| crystal | symmetry | case | theory | remark | result |
|---|---|---|---|---|---|
| Ca2BiNbO6 | C2/m | - | LDA | - | volume 13.5 Å³/atom |
| Ga5InSb6 | R3, no. 146 | under biaxial strain of +2% in the (0001) plane | PET-OMAD-S (machine-learned potential) | - | energy relative to the unstrained cell 7.457 meV/atom; mean in-plane stress, positive in tension 1.960 GPa |
| PtAg3 | Pm-3m | at 8 GPa | WC | - | density of states within about 0.2 eV of the Fermi level 0.299 states/eV per atom; mean Fermi velocity 8.159 10⁵ m/s |
| NiPtHf2Ge2 | P-4m2, no. 115 | - | PBEsol | doubtful | mean electronic relative permittivity 18.35; long-wavelength refractive index (mean over directions) 4.284 |
| MgSiSe3 | R-3, no. 148 | - | MS-PBEl | - | formation energy -0.60 eV/atom |
| Ba4SbTe2Br | I4/mmm, no. 139 | - | r2SCAN+D3(BJ) | doubtful | mean electronic relative permittivity 5.987; long-wavelength refractive index (mean over directions) 2.447 |
| TaSnK2O6 | Fm-3m, no. 225 | - | SCAN+rVV10 | - | density of states within about 0.2 eV of the Fermi level 0.497 states/eV per atom |
| AlAgTe2 | P-4m2, no. 115 | - | SG4 | - | lowest optical phonon at the zone centre (negative if imaginary) 35.53 cm⁻¹ |
| Al3Cu3SiSe8 | P-4, no. 81 | - | HSE06 | without LO-TO splitting | highest zone-center phonon 442 cm-1 |
| AgK2SbO4 | I-4, no. 82 | under biaxial strain of -1% in the (001) plane | PBEsol | - | lowest optical phonon at the zone centre (negative if imaginary) -46.66 cm⁻¹ |
| MgCd4ZnS6 | P3m1 | - | r2SCAN | - | hole mass (harmonic mean over directions) 0.499 m_e |
| Pb4Se3Te | R3m | - | r2SCAN | - | volume 39.9 Å³/atom |
| ScCdAsS | R3m, no. 160 | - | GW (G0W0 from r2SCAN) | - | calculated band gap 2.18 eV |
| In3C2 | R-3m, no. 166 | - | PET-OMAD-S (machine-learned potential) | without LO-TO splitting | highest zone-center phonon 368 cm-1 |
| wurtzite CdSe | P63mc | -0.5% biaxial strain in the (10-10) plane | bond-order (force field) | - | energy relative to the unstrained cell 0.306 meV/atom; mean in-plane stress, positive in tension -0.409 GPa |
| Zn3SnSe3Te | R3m, no. 160 | - | LDA | - | density of states within about 0.2 eV of the Fermi level 0.192 states/eV per atom |
| SnInAg10 | C2/m, no. 12 | - | r2SCAN | - | density 10.01 g/cm³; mean distance from Sn to its 12 nearest neighbours 2.966 Å; mean distance from In to its 12 nearest neighbours 2.960 Å |
| PdCuSr2Ba2O4Se2 | I-4m2, no. 119 | - | PBEsol | doubtful: the cell and its end members may not have kept one structure | energy of mixing from BaSrCuO2Se and BaSrPdO2Se in the I4/mmm structure -0.817 meV/atom |
| In3MgBa2 | Cm, no. 8 | - | PBEsol | - | calculated band gap 0.00 eV |
| In2Cu2STeSe2 | C2, no. 5 | - | HISS+SOC | - | volume 24.9 Å³/atom |
| Mo2S2SeTe | P3m1 | - | optB88-vdW | - | lowest optical phonon at the zone centre (negative if imaginary) 26.95 cm⁻¹ |
| ZnTe | P6422 | -1.2% biaxial strain in the (11-20) plane | PBEsol | - | energy relative to the unstrained cell 2.553 meV/atom; mean in-plane stress, positive in tension -1.269 GPa |
| Li2RhGa | F-43m | - | HISS | - | density of states within about 0.2 eV of the Fermi level 0.267 states/eV per atom; mean Fermi velocity 9.668 10⁵ m/s |
| AgLaCs2Br6 | Fm-3m, no. 225 | - | MACE-MPA-0 (machine-learned potential) | - | bulk modulus 19 GPa |